Calculated properties

Q: What does PBE+D3(BJ) give for a sheet of Hf2VSe6 [C2/m] (2 layers)?
A: The average nearest-neighbour interatomic distance is 2.584 angstrom, the height difference Δz between the highest and lowest atoms is 9.320 angstrom and the average spacing between adjacent layers is 6.031 angstrom.